- cubic Sr2Ta2O7 (Fd-3m): DFT (r2SCAN) D_calc 7.16 g cm⁻³, ΔE vs. competing phases 56 meV atom⁻¹, cohesive energy (E_coh) 6.85 eV atom⁻¹
- TlBi4O4Cl7 (Cc): HSE06+D3 average volume per atom 20.4 A^3/atom
- tetragonal Pd5AgTe2 (I4/mmm): r2SCAN+rVV10 net spin moment 0.00 μB/atom
- Cs3YAsO3(AsO4) (P3m1): DFT (r2SCAN) energy gain upon hole self-trapping 1.18 eV, depth of the in-gap state of the self-trapped hole 2.57 eV
- Cu2O grown at 1100 °C (anion share 1) with Na at a doping level of 10^18.5 cm⁻³: VASP (PBEsol) acceptor ionisation energy 0.145 eV
- Mg3Rh8Tl4Sn3 (P4/mmm): r2SCAN, from the Fermi surface ⟨ωp⟩ 3.67 eV
- LaTh3N5 (R3m): DFT (r2SCAN) D_calc 9.56 g cm⁻³, ΔE vs. competing phases 1 meV atom⁻¹, cohesive energy (E_coh) 6.83 eV atom⁻¹
- rhombohedral AcAlF6 (R-3): hybrid DFT (HSE06) computed band gap 10.24 eV
- tetragonal La4Bi (I4/m): r2SCAN+rVV10 average volume per atom 33.4 A^3/atom
- beta-MoB(130): r2SCAN+rVV10 E_surf 3.13 J/m²
- AcPtSn (I41md): r2SCAN+rVV10 D_calc 10.87 g cm⁻³, ΔE vs. competing phases 21 meV atom⁻¹, cohesive energy (E_coh) 5.55 eV atom⁻¹, density of states at the Fermi level 0.56 per eV per atom
- rhombohedral C11H9O10 (R3): DFT (r2SCAN) formation energy -0.74 eV atom⁻¹
- Pt/Os/Pd(111) at −1% strain, 150 °C: RPBE harmonic vibrations frequency of the M–CO stretching mode for atop-bound CO 470 cm^-1, wavenumber of the C–O stretching vibration of CO adsorbed atop 2066 cm^-1
- LaMn2O6 (P-31m): r2SCAN+U maximum local moment m_max 2.46 μ_B, saturation magnetisation μ_0M_s 0.53 T, unsigned degree of spin polarisation at EF 100 %, ferromagnetic stabilization energy relative to the lowest competing magnetic order 24 meV per magnetic atom
- LaAuBi (F-43m), (331) surface: DFT (r2SCAN) E_surf 0.57 J/m²
- rhombohedral KY2AgS4 (R3m): DFT (r2SCAN) computed band gap 2.25 eV
- trigonal Ba2Be3O5 (P321): r2SCAN+rVV10 computed band gap 3.30 eV
- trigonal RbAl(HPO3)2 (P-3m1): DFT (r2SCAN) r2SCAN-calculated ε_inf 2.35
- orthorhombic perovskite BaCeO3 (Pnma): DFT (r2SCAN) r2SCAN-calculated ε_inf 4.93
- triclinic Ag2SiSe3 (P1): r2SCAN+rVV10 formation energy -0.31 eV atom⁻¹
- orthorhombic SmVB4(101) (Pbam): DFT (r2SCAN) WF 3.44 eV
- rhombohedral Ti4Sn2C3 (R-3m): DFT (r2SCAN) net spin moment 0.00 μB/atom
- cubic RbSrPd4(100) (F-43m): DFT (LDA) E_surf 1.16 J/m²
- tetragonal HfBeBi (P4/nmm): r2SCAN+rVV10 average volume per atom 21.2 A^3/atom